Crystal, System, Theory, Remark, Result
amorphous oxide of Ga and Zn in the atomic ratio 5:1, "Ga atom (bonded to 5 O; 2.73 Å from the defect) at interstitial H (charge -1; as a hydroxyl; nearest metals Ga at 2.4 Å, Ga at 2.6 Å, Ga at 2.7 Å, Zn at 3.0 Å and Ga at 3.2 Å)", r2SCAN meta-GGA, "not checked against measurements; a learned potential made the glass; metals trap two of the electrons; without the cell's charged background, about 0.2 eV higher per unit of positive charge; with the core hole its sign may differ", initial-state Ga 1s binding-energy shift (relative to its element's mean in the defect-free film) -0.78 eV; initial-state Ga 1s binding-energy shift (relative to the same atom without the defect) 0.05 eV
"InGaZnO4 (amorphous, quench rate = 3 K/ps)", "Ga atom (bonded to 4 O; 2.42 Å from the defect) at interstitial H (charge -1; as a hydroxyl; nearest metals Ga at 2.4 Å, Ga at 2.4 Å, Zn at 2.6 Å, Ga at 3.2 Å and Ga at 3.3 Å)", r2SCAN meta-GGA, "not checked against measurements; a learned potential made the glass; it may ionize in a larger cell; metals trap two of the electrons, and in HSE06 such forms are almost never as stable as charge +1; without the cell's charged background, about 0.2 eV higher per unit of positive charge; with the core hole its sign may differ", initial-state Ga 1s binding-energy shift (relative to its element's mean in the defect-free film) -0.04 eV; initial-state Ga 1s binding-energy shift (relative to the same atom without the defect) 0.18 eV
amorphous indium gallium zinc oxide with an atomic ratio of In:Ga:Zn = 2:1:3, "Ga atom (neighbours O at 1.79, 1.84, 1.88 and 1.88 Å; nearest metal Zn at 2.87 Å), quenched, defect-free, sample ID 4", r2SCAN meta-GGA, not checked against measurements; a learned potential made the glass, initial-state Ga 1s binding-energy shift (relative to its element's mean in the defect-free film) -0.02 eV
amorphous oxide of In and Ga in the atomic ratio 1:2, "Ga atom (bonded to 5 O; to 4 O without the defect; 2.43 Å from the defect) at interstitial H (charge +1; as a hydroxyl; nearest metals Ga at 2.3 Å, Ga at 2.4 Å, In at 2.5 Å, Ga at 3.0 Å and In at 3.0 Å)", r2SCAN meta-GGA, "not checked against measurements; a learned potential made the glass; without the cell's charged background, about 0.2 eV higher per unit of positive charge; with the core hole its sign may differ", initial-state Ga 1s binding-energy shift (relative to its element's mean in the defect-free film) -0.15 eV; initial-state Ga 1s binding-energy shift (relative to the same atom without the defect) 0.10 eV
amorphous oxide of Ga and Zn in the atomic ratio 1:1, "Ga atom (with a share of the trapped electrons; neighbours O at 1.91, 1.92 and 2.05 Å; nearest metal Zn at 2.42 Å; 4.29 Å from the defect) at interstitial H (charge -1; as a hydroxyl; nearest metals Zn at 2.4 Å, Zn at 2.5 Å, Ga at 2.6 Å, Ga at 2.7 Å and Zn at 2.7 Å)", r2SCAN meta-GGA, "not checked against measurements; a learned potential made the glass; metals trap two of the electrons; includes a lasting rearrangement of the glass; without the cell's charged background, about 0.2 eV higher per unit of positive charge; with the core hole its sign may differ", initial-state Ga 1s binding-energy shift (relative to its element's mean in the defect-free film) -0.07 eV; initial-state Ga 1s binding-energy shift (relative to the same atom without the defect) -0.23 eV
amorphous indium gallium zinc oxide with an atomic ratio of In:Ga:Zn = 1:1:4, "Ga atom (bonded to 5 O; 3.70 Å from the defect) at interstitial H (charge -1; as H on metal; nearest metals Zn at 1.8 Å, Ga at 1.8 Å, Zn at 2.2 Å, Zn at 2.5 Å and Zn at 2.7 Å)", r2SCAN meta-GGA, "not checked against measurements; a learned potential made the glass; usually not the lowest form at this charge; without the cell's charged background, about 0.2 eV higher per unit of positive charge; with the core hole its sign may differ", initial-state Ga 1s binding-energy shift (relative to its element's mean in the defect-free film) 0.06 eV; initial-state Ga 1s binding-energy shift (relative to the same atom without the defect) -0.04 eV
amorphous oxide of Ga and Zn in the atomic ratio 1:5, "Ga atom (bonded to 4 O; 3.99 Å from the defect) at an O vacancy holding one H (charge -1; as H on metal; the missing O was bonded to 1 Ga and 3 Zn; nearest metals Ga at 1.7 Å, Zn at 1.8 Å, Zn at 2.3 Å, Zn at 2.6 Å and Zn at 3.1 Å)", r2SCAN meta-GGA, "not checked against measurements; a learned potential made the glass; it may ionize in a larger cell; metals trap two of the electrons, and in HSE06 such forms are almost never as stable as charge +1; without the cell's charged background, about 0.2 eV higher per unit of positive charge; with the core hole its sign may differ", initial-state Ga 1s binding-energy shift (relative to its element's mean in the defect-free film) 0.01 eV; initial-state Ga 1s binding-energy shift (relative to the same atom without the defect) 0.03 eV
amorphous Ga2O3 (a-Ga2O3), "Ga atom (bonded to 4 O; 3.78 Å from the defect) at an O vacancy with one H 2.3 Å away (charge -1; as H on metal; the missing O was bonded to 3 Ga; the metals nearest to the vacant site are Ga at 1.0 Å, Ga at 1.7 Å, Ga at 3.0 Å, Ga at 3.5 Å and Ga at 3.6 Å)", r2SCAN meta-GGA, "not checked against measurements; a learned potential made the glass; metals trap two of the electrons; includes a lasting rearrangement of the glass; without the cell's charged background, about 0.2 eV higher per unit of positive charge; with the core hole its sign may differ", initial-state Ga 1s binding-energy shift (relative to its element's mean in the defect-free film) 0.36 eV; initial-state Ga 1s binding-energy shift (relative to the same atom without the defect) 0.30 eV
amorphous indium gallium zinc oxide with an atomic ratio of In:Ga:Zn = 3:1:2, "Ga atom (bonded to 4 O; 3.06 Å from the defect) at interstitial H (charge +1; as a hydroxyl; nearest metals Zn at 2.3 Å, Zn at 2.5 Å, Zn at 2.8 Å, Ga at 3.1 Å and Zn at 3.1 Å)", r2SCAN meta-GGA, "not checked against measurements; a learned potential made the glass; without the cell's charged background, about 0.2 eV higher per unit of positive charge; with the core hole its sign may differ", initial-state Ga 1s binding-energy shift (relative to its element's mean in the defect-free film) 0.03 eV; initial-state Ga 1s binding-energy shift (relative to the same atom without the defect) 0.02 eV
amorphous indium gallium zinc oxide with an atomic ratio of In:Ga:Zn = 2:3:1, "Ga atom (bonded to 4 O; 3.17 Å from the defect) at an O vacancy (charge +2; the missing O was bonded to 1 In and 2 Ga; nearest metals Ga at 2.3 Å, Ga at 2.4 Å, In at 2.6 Å, Zn at 2.8 Å and Ga at 3.1 Å)", r2SCAN meta-GGA, "not checked against measurements; a learned potential made the glass; includes a lasting rearrangement of the glass; without the cell's charged background, about 0.2 eV higher per unit of positive charge; with the core hole its sign may differ", initial-state Ga 1s binding-energy shift (relative to its element's mean in the defect-free film) 0.30 eV; initial-state Ga 1s binding-energy shift (relative to the same atom without the defect) 0.27 eV
amorphous In-Ga oxide (In:Ga = 1:5), "Ga atom (bonded to 4 O; 2.85 Å from the defect) at interstitial H (charge -1; as a hydroxyl; nearest metals Ga at 2.4 Å, Ga at 2.5 Å, Ga at 2.5 Å, Ga at 2.7 Å and Ga at 2.8 Å)", r2SCAN meta-GGA, "not checked against measurements; a learned potential made the glass; metals trap two of the electrons, and in HSE06 such forms are almost never as stable as charge +1; without the cell's charged background, about 0.2 eV higher per unit of positive charge; with the core hole its sign may differ", initial-state Ga 1s binding-energy shift (relative to its element's mean in the defect-free film) 0.26 eV; initial-state Ga 1s binding-energy shift (relative to the same atom without the defect) -0.03 eV
amorphous oxide of In and Ga in the atomic ratio 1:1, "Ga atom (bonded to 4 O; 3.67 Å from the defect) at interstitial H (charge +1; as a hydroxyl; nearest metals Ga at 2.3 Å, Ga at 2.5 Å, In at 2.7 Å, In at 2.8 Å and Ga at 3.3 Å)", r2SCAN meta-GGA, "not checked against measurements; a learned potential made the glass; includes a lasting rearrangement of the glass; without the cell's charged background, about 0.2 eV higher per unit of positive charge; with the core hole its sign may differ", initial-state Ga 1s binding-energy shift (relative to its element's mean in the defect-free film) -0.24 eV; initial-state Ga 1s binding-energy shift (relative to the same atom without the defect) -0.09 eV
amorphous In-Ga oxide (In:Ga = 2:1), "Ga atom (bonded to 6 O; 3.64 Å from the defect) at an O vacancy holding two H (charge 0; as two H on metals; the missing O was bonded to 2 In and 2 Ga; nearest metals In at 1.9 Å, Ga at 2.1 Å, In at 2.1 Å, Ga at 2.9 Å and Ga at 3.4 Å)", r2SCAN meta-GGA, not checked against measurements; a learned potential made the glass; includes a lasting rearrangement of the glass; with the core hole its sign may differ, initial-state Ga 1s binding-energy shift (relative to its element's mean in the defect-free film) 0.05 eV; initial-state Ga 1s binding-energy shift (relative to the same atom without the defect) -0.06 eV
amorphous indium gallium zinc oxide with an atomic ratio of In:Ga:Zn = 1:2:1, "Ga atom (bonded to 4 O; 3.59 Å from the defect) at an O vacancy holding two H (charge 0; as two H on metals; the missing O was bonded to 1 In, 1 Ga and 1 Zn; nearest metals Zn at 1.8 Å, Ga at 2.1 Å, In at 2.6 Å, Ga at 3.1 Å and Ga at 3.2 Å)", r2SCAN meta-GGA, not checked against measurements; a learned potential made the glass; with the core hole its sign may differ, initial-state Ga 1s binding-energy shift (relative to its element's mean in the defect-free film) -0.10 eV; initial-state Ga 1s binding-energy shift (relative to the same atom without the defect) -0.03 eV
amorphous indium gallium zinc oxide with an atomic ratio of In:Ga:Zn = 2:1:2, "Ga atom (bonded to 4 O; 3.39 Å from the defect) at an O vacancy holding one H (charge +1; as H on metal; the missing O was bonded to 2 Ga and 1 Zn; nearest metals Ga at 1.7 Å, Zn at 2.1 Å, Ga at 2.8 Å, Zn at 2.9 Å and In at 3.4 Å)", r2SCAN meta-GGA, "not checked against measurements; a learned potential made the glass; includes a lasting rearrangement of the glass; without the cell's charged background, about 0.2 eV higher per unit of positive charge; with the core hole its sign may differ", initial-state Ga 1s binding-energy shift (relative to its element's mean in the defect-free film) -0.23 eV; initial-state Ga 1s binding-energy shift (relative to the same atom without the defect) 0.06 eV
amorphous In-Ga-Zn oxide (In:Ga:Zn = 2:1:1), "Ga atom (bonded to 5 O; 3.46 Å from the defect) at interstitial H (charge +1; as a hydroxyl; nearest metals Ga at 2.4 Å, Ga at 2.6 Å, Ga at 2.8 Å, In at 3.1 Å and Zn at 3.1 Å)", r2SCAN meta-GGA, "not checked against measurements; a learned potential made the glass; without the cell's charged background, about 0.2 eV higher per unit of positive charge; with the core hole its sign may differ", initial-state Ga 1s binding-energy shift (relative to its element's mean in the defect-free film) -0.34 eV; initial-state Ga 1s binding-energy shift (relative to the same atom without the defect) 0.12 eV
amorphous indium gallium zinc oxide with an atomic ratio of In:Ga:Zn = 1:3:6, "Ga atom (bonded to 4 O; 3.08 Å from the defect) at an O vacancy with one H 2.3 Å away (charge -1; as H on metal; the missing O was bonded to 1 Ga and 3 Zn; the metals nearest to the vacant site are Ga at 1.5 Å, Zn at 1.7 Å, Zn at 1.7 Å, Zn at 2.6 Å and In at 3.4 Å)", r2SCAN meta-GGA, "not checked against measurements; a learned potential made the glass; metals trap two of the electrons, and in HSE06 such forms are almost never as stable as charge +1; without the cell's charged background, about 0.2 eV higher per unit of positive charge; with the core hole its sign may differ", initial-state Ga 1s binding-energy shift (relative to its element's mean in the defect-free film) -0.18 eV; initial-state Ga 1s binding-energy shift (relative to the same atom without the defect) -0.10 eV
amorphous indium gallium zinc oxide with an atomic ratio of In:Ga:Zn = 1:4:1, "Ga atom (bonded to 5 O; to 4 O without the defect; 3.70 Å from the defect) at an O vacancy (charge 0; the missing O was bonded to 3 Ga; nearest metals Ga at 1.5 Å, Ga at 1.6 Å, Ga at 2.6 Å, Ga at 3.5 Å and Zn at 3.5 Å)", r2SCAN meta-GGA, not checked against measurements; a learned potential made the glass; with the core hole its sign may differ, initial-state Ga 1s binding-energy shift (relative to its element's mean in the defect-free film) -0.27 eV; initial-state Ga 1s binding-energy shift (relative to the same atom without the defect) -0.47 eV
amorphous oxide of Ga and Zn in the atomic ratio 1:2, "Ga atom (with a share of the trapped electrons; neighbours O at 1.90, 1.91 and 1.94 Å; nearest metal Zn at 2.44 Å; 2.34 Å from the defect) at interstitial H (charge -1; as a hydroxyl; nearest metals Ga at 2.3 Å, Ga at 2.5 Å, Ga at 2.5 Å, Zn at 3.0 Å and Zn at 3.5 Å)", r2SCAN meta-GGA, "not checked against measurements; a learned potential made the glass; metals trap two of the electrons, and in HSE06 such forms are almost never as stable as charge +1; without the cell's charged background, about 0.2 eV higher per unit of positive charge; with the core hole its sign may differ", initial-state Ga 1s binding-energy shift (relative to its element's mean in the defect-free film) -0.40 eV; initial-state Ga 1s binding-energy shift (relative to the same atom without the defect) -0.21 eV
amorphous oxide of In and Ga in the atomic ratio 3:1, "Ga atom (neighbours O at 1.83, 1.83, 1.84 and 1.87 Å; nearest metal Ga at 3.14 Å), quenched, defect-free, sample ID 6", r2SCAN meta-GGA, not checked against measurements; a learned potential made the glass, initial-state Ga 1s binding-energy shift (relative to its element's mean in the defect-free film) -0.06 eV
amorphous indium gallium zinc oxide with an atomic ratio of In:Ga:Zn = 1:1:2, "Ga atom (bonded to 4 O; 3.99 Å from the defect) at an O vacancy holding one H (charge +1; as H on metal; the missing O was bonded to 2 Ga and 1 Zn; nearest metals Ga at 1.7 Å, Zn at 2.1 Å, Ga at 2.4 Å, Zn at 3.5 Å and Zn at 3.6 Å)", r2SCAN meta-GGA, "not checked against measurements; a learned potential made the glass; without the cell's charged background, about 0.2 eV higher per unit of positive charge; with the core hole its sign may differ", initial-state Ga 1s binding-energy shift (relative to its element's mean in the defect-free film) 0.12 eV; initial-state Ga 1s binding-energy shift (relative to the same atom without the defect) 0.02 eV
amorphous indium gallium zinc oxide with an atomic ratio of In:Ga:Zn = 3:2:1, "Ga atom (bonded to 4 O; to 6 O without the defect; 2.55 Å from the defect) at an O vacancy (charge 0; the missing O was bonded to 1 In, 2 Ga and 1 Zn; nearest metals Ga at 1.8 Å, In at 1.8 Å, Zn at 2.5 Å, Ga at 2.5 Å and Ga at 3.5 Å)", r2SCAN meta-GGA, not checked against measurements; a learned potential made the glass; with the core hole its sign may differ, initial-state Ga 1s binding-energy shift (relative to its element's mean in the defect-free film) 0.53 eV; initial-state Ga 1s binding-energy shift (relative to the same atom without the defect) 0.31 eV
amorphous indium gallium zinc oxide with an atomic ratio of In:Ga:Zn = 1:3:2, "Ga atom (bonded to 5 O and 1 H; to 5 O without the defect; 2.15 Å from the defect) at an O vacancy holding two H (charge +2; as one H on metal and a hydroxyl; the missing O was bonded to 1 Ga and 3 Zn; nearest metals Zn at 1.8 Å, Zn at 1.9 Å, Ga at 2.2 Å, Zn at 2.9 Å and Ga at 3.3 Å)", r2SCAN meta-GGA, "not checked against measurements; a learned potential made the glass; without the cell's charged background, about 0.2 eV higher per unit of positive charge; with the core hole its sign may differ", initial-state Ga 1s binding-energy shift (relative to its element's mean in the defect-free film) 0.21 eV; initial-state Ga 1s binding-energy shift (relative to the same atom without the defect) 0.42 eV